Computed values

CCCHCCF2 adsorbed on Al/Cu-terminated θ-CuAl2(101); RPBE//rev-vdW-DF2 (remark: the same calculation in rev-vdW-DF2 missed its lab check); formation energy relative to CH4(g), HF(g) and H2(g) 10.27 eV
the reaction Ni(CH2CHCH2)(Cp)* → Ni(Cp)* + CH2CHCH2* on Al-terminated NiAl(100); rev-vdW-DF2 (remark: the saddle has no imaginary mode on a rigid slab; the barrier may be too low, as DFT didn't follow the whole path); nickel-carbon distance in the activated complex (bond being broken) 3.27 Å; net Bader charge of the adsorbate at the transition state -4.74 e; zero-point vibrational energy correction to the forward reaction barrier -0.03 eV
Cu (space group Fm-3m), Zr-Cl pair (Zr on Cu's site and Cl on Cu's site), 108-site supercell, 4.59 Å apart, on lattice sites 4.37 Å apart, sharing 2 host neighbours; DFT (r2SCAN) (remark: this method missed its lab check on indium's pairs in Cu and Ag); binding energy (positive for attraction) 0.064 eV
an O vacancy with added N near the interface of amorphous Al2O3 on amorphous InGaZnO4, 2.0 Å into the amorphous Al2O3 from interface 2; TASK (remark: one site in one model; a metastable level in HSE06; the passivant doesn't stay bonded at the defect; includes a wider rearrangement of the stack; an unsure charge correction; its depth differs with its charge; the same calculation in HSE06 missed its lab check); E_t − E_v (+4/+3), a-InGaZnO4 1.51 eV
SiH3Cl* dissociating into SiH2Cl* and H* on Ru/Si-terminated RuSi (CsCl type) (110) precovered with 2.1 trimethylenemethane per square nanometre, 0.97 nm² cell, tmm: trimethylenemethane; harmonic transition-state theory on RPBE//rev-vdW-DF2; log10 of the reverse reaction rate per site in s⁻¹ at unit coverages and 300 °C 9.0; log10 γ (reaction probability per gas-phase collision with the surface, no blocking by the layer, 300 °C) 0.0
reaction of HF with Si(OH)F2–OSiH3 (model compound for SiO2) that cleaves the Si–O linkage in aqueous solution, explicit solvation by 4 further H2O, 1 mol dm⁻³ etchant, associative mechanism as an alternative to the lowest route found; LC-ωPBE-D3(BJ)/SMD//B3LYP-D4 (remark: this method missed its lab check); Gibbs energy of activation at 25 °C taken as the largest increase from the reactants or any preceding minimum 44.1 kJ/mol
AlN(10-10) terminated by one OH per top Al and one H per top N, loaded with 8.6 HF/nm², removal of one surface atom as AlF3(g), 0.93 nm² slab cell; HSE06//r²SCAN+rVV10 (remark: not checked against measurements; a rebuilt layer, which a real surface needn't reach; an upper bound; the starting surface has a lower form); E_removal (easiest site found, any ligands from the surface) 3.38 eV
amorphous oxide of In and Ga in the atomic ratio 1:1, O atom (bonded to 1 In and 2 Ga; 3.63 Å from the defect) at interstitial H (charge +1; as a hydroxyl; nearest metals Ga at 2.4 Å, Ga at 2.7 Å, In at 2.8 Å, In at 2.8 Å and In at 2.8 Å); DFT (r2SCAN) (remark: such values missed their lab check; a learned potential made the glass); ¹⁷O quadrupole coupling constant (C_Q) 3.98 MHz; quadrupolar asymmetry 0.47
amorphous Ga-Zn oxide (Ga:Zn = 1:5), O atom (bonded to 4 Zn; 3.21 Å from the defect) at an O vacancy (charge 0; the missing O was bonded to 4 Zn; nearest metals Zn at 1.3 Å, Zn at 1.7 Å, Zn at 1.8 Å, Zn at 2.9 Å and Zn at 3.5 Å); DFT (r2SCAN) (remark: such values missed their lab check; a learned potential made the glass); ¹⁷O quadrupole coupling constant (C_Q) 0.78 MHz; quadrupolar asymmetry 0.83
aqueous reaction SiF3-N(SiH3)2 + HF2⁻ (Si–N scission, SiN_x cluster model), associative pathway, 4 additional explicit waters, etchant concentration 1 mol/L; LC-ωPBE-D3(BJ)/SMD//B3LYP-D4 (remark: this method missed its lab check); Int3 adduct free energy vs. free reactants (25 °C) -57.9 kJ/mol; ΔG_TS4 relative to the sum of the isolated reactants (Si-N scission, T = 25 °C) -50.9 kJ/mol; Gibbs free energy of the product complex relative to the separated reactants at 25 °C -69.8 kJ/mol
Hf(HCl)Cp2NCl adsorbed on Hf/N-terminated HfN(100); RPBE//rev-vdW-DF2 (remark: the same calculation in rev-vdW-DF2 missed its lab check; some starts fell apart, so it may be short-lived); E_f [Hf(s)/CH4(g)/HCl(g)/NH3(g)/H2(g) references] 9.37 eV
surface step SiH3CH3* → CH3* + SiH3* on Si-terminated tetragonal WSi2(112) with a preadsorbed W coverage of 18.5 nm⁻², slab cell with a surface area of 1.24 nm²; RPBE//rev-vdW-DF2 (remark: an adsorbed state may be short-lived; the layer is metastable; only an estimate, as no saddle converged; further bonds break past the saddle); reverse activation energy relative to the separately adsorbed products 0.87 eV
beta-gallia (space group C2/m), pair made of a N substitutional on O and a Li substitutional on Ga, charge +2, spin 1/2, on the Ga site with 4 O at a mean 1.84 Å and the O site with 3 Ga at a mean 1.87 Å, about C1 symmetry, nucleus: Ga with 4 O at 1.83 to 1.88 Å, 5.49 Å from the atom with the most spin; hybrid DFT (HSE06); ⁶⁹Ga nuclear quadrupole coupling eQV_zz/h 14.6 MHz; η_EFG 0.36; Voronoi atomic spin population ρ 0.001 electrons; p contribution to the site's PAW-sphere spin magnetisation 0.001 electrons
amorphous InGaZnO4 with 6.9 OH/nm², loss peak (mostly the O-H stretch of OH bonded to Ga) in the infrared difference spectrum (after less before, reacting groups only, field normal to the surface, 20 cm-1 line width) of the step O-HfCl3* + H2O → O-HfCl2(OH)* + HCl (earlier: HfCl4 binds at O-H and loses Cl as HCl), 1.2 nm² per periodic cell; r²SCAN+rVV10 (remark: not checked against measurements; one small patch, and a learned potential made the glass; other bonds also changed, which the equation doesn't show; the product may have lower forms); IR intensity loss per cell (equivalent single line of the same peak height) 7.7 km/mol
the reaction CH3C(O)O* + O* → CH2C(O)O* + OH* on Ir(100); r²SCAN+rVV10//rev-vdW-DF2 (remark: not checked against measurements); ΔE of reaction with adsorbates at infinite separation -0.31 eV
amorphous SiO2 with 4.1 OH per nm², band of the Hf-O stretch of OH bonded to Hf (one mode per cell) at the reacting site after the step (O)2Hf(NEtMe)2* + H2O → (O)2Hf(NEtMe)(OH)* + HNEtMe (earlier: Hf(NEtMe)4 binds at O-H and loses NEtMe as HNEtMe, then the grafted group loses NEtMe as HNEtMe to another O-H), 1.5 nm² cell; DFT (PBEsol) (remark: one small patch, and a learned potential made the glass; the product may have lower forms); bond length averaged over the stretching bonds 1.924 Å
hafnium dioxide (HfO2) (space group Pca21), pair made of a N substitutional on O and a C substitutional on O, q = +3, 3-coordinate O site, point group C1; PBEsol at r²SCAN's lattice (remark: the structure may be metastable in r2SCAN); C–N bond length at the defect 1.285 Å
fluorinated monoclinic HfO2(-111) surface at a F coverage of 18.3 nm⁻², reaction Hf* + 4 F* + Si(CH3)3(OCH3)(g) → Hf vacancy + HfF3(OCH3)(g) + SiF(CH3)3(g) at a top Hf atom (originally bonded to 6 F; already out on the surface, 6.3 Å from its lattice site), rebuilt surface, 1.31 nm² simulation cell; rev-vdW-DF2//r²SCAN+rVV10 (remark: r2SCAN+rVV10 missed its lab check on which materials etch; the surface has many rebuilt forms, and lower ones may exist; the surface is metastable, as it has a lower form); ΔE_overall per atom removed 1.85 eV
gaseous Y(OEt)3⁺, doublet, cation of: triethoxoyttrium; ωB97X-D3(BJ); length of the shortest bond between central Y and ligand O 1.965 Å; largest Y–O separation between centre and ligand 2.332 Å; smallest ∠(O–Y–O) 103 deg; largest angle subtended at Y by two O atoms 116 deg
near-interfacial V_Ge center in a SiO2-on-Ge(001) stack, 0.8 Å into the Ge from interface 1, at a site bonded to 2 Ge + 2 O; HISS (remark: one site in one model; one charge is only metastable; the defect moves or rebonds away from this site; a nearby site is lower; a lower state of another sort isn't counted; includes a wider rearrangement of the stack; not converged with the cell's size; the same calculation in HSE06 missed its lab check); thermodynamic charge-state transition energy (-2/-3) from the top of the germanium valence band 0.94 eV
NaCl-type SrO with 1 Ba substituted for Sr per 16 formula units, relaxed to zero stress in Im-3m, pseudocubic axes chosen a ≤ b ≤ c; DFT (PBEsol) (remark: not checked against measurements); cell length a 5.150 Å; cell parameter along the b axis 5.150 Å; cell parameter along the c axis 5.150 Å; V_cell/Z 34.15 Å^3
rutile germanium oxide (space group P42/mnm), Zn substitutional on Ge, spin magnetic moments of 1 and 0 μB in charge states -1 and -2, respectively; DD-r²SCAN; mass-weighted lattice relaxation ΔQ between the -1 and -2 charge states 0.97 amu^½ Å; max. atomic displacement, -1/-2 0.06 Å
a-In–Ga–Zn–O with cation ratio In:Ga:Zn = 1:2:1, H atom (of a hydroxyl; nearest O at 0.989 and 1.75 Å; its O has Zn at 2.02 Å (which has 4 O), In at 2.22 Å (6 O), In at 2.28 Å (6 O)) at interstitial H (charge -1; as a hydroxyl; nearest metals Zn at 2.3 Å, Ga at 2.6 Å, In at 2.7 Å, In at 2.7 Å and In at 2.8 Å); LAK on r²SCAN geometries (remark: such values missed their lab check, which had only other elements; a learned potential made the glass; metals trap two of the electrons, and in HSE06 such forms are almost never as stable as charge +1; includes a lasting rearrangement of the glass); ²H quadrupole coupling constant C_Q 0.217 MHz; quadrupolar asymmetry 0.06
amorphous HfO2 on single-layer WS2, interstitial H (charge +1; 0.5 Å into the amorphous HfO2 from the interface; nearest its centre are H at 0.0 Å, O at 1.0 Å and O at 2.3 Å) in a stack; PBEsol on HSE06+D3(BJ) geometries (remark: atoms' shifts narrowly missed their lab check; one small model of the interface); defect-induced initial-state S 2p core-level shift for one atom 3.7 Å from the defect center 0.02 eV; defect-induced initial-state W 4f core-level shift for one atom 3.8 Å from the defect center 0.10 eV; defect-induced initial-state O 1s core-level shift for one atom 3.9 Å from the defect center 0.30 eV
alpha-aluminium oxide, pair made of an Al monovacancy and a C substitutional on Al, charge 0, spin 1, about C1 symmetry, nucleus: Al with 6 O at 1.81 to 2.05 Å, 10.75 Å from the atom with the most spin; PBEsol on HSE06 geometries (remark: the ground state is unsure); ²⁷Al quadrupolar coupling constant 5.60 MHz; Voronoi atomic spin population ρ -0.004 electrons
aqueous cleavage of the Si-O bond of Si(OH)3-OAs(OH)2 (a cluster model of arsenic-doped oxide) by HF with HCl, associative mechanism, 3 additional explicit waters, preformed etchant complex at 1 mol/L; ωB97M-V/C-PCM//B3LYP-D4 (remark: this method missed its lab check); Gibbs energy of activation at 25 °C taken as the largest increase from the reactants or any preceding minimum 40.2 kJ/mol; log10(k_Eyring/s⁻¹) per bond at 25 °C with 1 mol/L pre-associated etchant 5.7
zinc-blende GaAs (space group F-43m), As on Ga's site next to a vacancy of Ga, charge 0, spin 1/2, about C1 symmetry, nucleus: As with 4 As at 2.48 Å, part of the defect, 4.67 Å from the atom with the most spin; PBEsol on HSE06 geometries (remark: probably depends on the cell's size); quadrupole coupling constant e²qQ/h of ⁷⁵As -42.9 MHz; Voronoi atomic spin population ρ 0.000 electrons
amorphous oxide of Ga and Zn in the atomic ratio 2:1, O atom (bonded to 2 Ga and 2 Zn; 2.74 Å from the defect) at an O vacancy holding one H (charge +1; as H on metal; the missing O was bonded to 2 Ga and 1 Zn; nearest metals Ga at 1.7 Å, Zn at 2.0 Å, Ga at 2.5 Å, Zn at 2.9 Å and Ga at 3.1 Å); LAK on r²SCAN geometries (remark: such values missed their lab check; a learned potential made the glass; includes a lasting rearrangement of the glass); ¹⁷O quadrupole coupling constant (C_Q) -3.87 MHz
surface reaction N2O(ad) → NO(ad) + N(ad) on ethylbenzene-modified Mo(110) (1.7 molecules nm⁻²), 1.75 nm² cell, PhEt: ethylbenzene; r²SCAN+rVV10//rev-vdW-DF2 (remark: the same calculation in rev-vdW-DF2 missed its lab check on clean surfaces' barriers; the search may have missed a lower arrangement of the layer; the clean surface's cell may differ in width; the clean surface's value is doubtful); transition-state destabilisation relative to the clean surface, both energies referenced to the gas (positive = less stable) -0.08 eV
one adsorbed Pd atom on the bare (110) surface of InAs; r²SCAN+rVV10 (remark: the adatom is metastable, as it's lower once it enters or rearranges the surface; it lies within the top layers, so is no ordinary adatom); nearest-neighbor As distance at the lowest-energy site 2.48 Å; adatom z coordinate at its ground-state site, with the clean surface's topmost atom at z = 0 -0.78 Å; Bader charge at the lowest-energy site -0.33 e; abs(μ_spin) on the adatom (Hirshfeld, lowest site) 0.00 Bohr magnetons
BHF2(ads) → BF2(ads) + H(ads) on the Pt(111) surface; RPBE//rev-vdW-DF2 (remark: not checked against measurements); ΔE of reaction with adsorbates at infinite separation -0.84 eV
InF3 (01-12) surface, ligand transfer F* + AlCl(CH3)2 → CH3* + AlFCl(CH3), which hands CH3 to a top In atom (originally bonded to 6 F; already with 1 CH3 in place of as many F), 1.17 nm² slab cell; rev-vdW-DF2//r²SCAN+rVV10 (remark: not checked against measurements; other bonds change too); energy change of reaction, separated reactants to products after desorption -0.26 eV; energy of reaction from the isolated reactants to the adsorbed products, without desorption -1.80 eV; desorption energy of the product molecule 1.54 eV